DFT results

[r2SCAN+rVV10] H/Ge(100)-(2×1) (1 ML, one H per dimer atom), surface Ge atom (bonded to 3 Ge, and to Mg of the adsorbate; 0.1 Å above the adsorbate-free surface's top heavy atom) beside the adsorbed product of the step Ge-H* + MgCp2 → Ge-Mg(C5H5)* + CpH, coverage 0.78 per nm² (remark: the product may have lower forms): smallest bonded Ge–Ge distance = 2.46 Å, longest Ge–Ge bond length = 2.52 Å, distance from surface Ge to the bonded Mg atom of the adsorbate = 2.56 Å